1. Au at the Cu(111)‖3C-SiC(111) coincidence interface, SiC being Si-terminated, one impurity atom per 0.72 nm², near-coincidence match of 13:9 surface cells, in-plane rotation 13.9°, misfit accommodated by straining SiC -1.4% and -1.4%: r²SCAN (remark: not checked against measurements; an idealized interface, with no sites tried inside the SiC; the conductor would break within itself first) surface segregation energy, substitutional solute in bulk Cu to the Cu fracture surface, negative if bound -0.63 eV